Simulation summary

[r2SCAN+rVV10] Si(110), with one H on each top Si atom, etch step (*Si)(*SiH)SiF2 + HF(g) + H2O(g) → (*Si)SiF3 + *SiH2 + H2O(g) (HF breaking the Si-Si chain bond, with H2O as the proton's relay; once the site has reacted with 1 HF), 1.25 nm² cell: ZPE correction to the activation energy from the adsorbed state = -0.11 eV, vibrational zero-point correction to the saddle-point energy relative to the infinitely separated reactants = 0.05 eV, zero-point contribution to the pre-reaction co-adsorption energy of the two molecules = 0.16 eV, ΔZPE of reaction (isolated reactants to isolated products) = 0.06 eV
[r2SCAN+rVV10] non-crystalline SiO2 with 4.1 surface OH per nm², reaction O-H* + Si(nPr)(OMe)3 → O-Si(nPr)(OMe)2* + MeOH (first ligand exchange), surface supercell of 1.45 nm² (remark: one patch of a glass that a learned potential made): zero-point energy correction to the activation energy from the adsorbed state = -0.04 eV, ZPE contribution to the saddle-point energy relative to the separated reactants = -0.01 eV, change in zero-point energy on adsorption, before reaction = 0.03 eV, ΔZPE of reaction (separated reactants → separated products) = -0.02 eV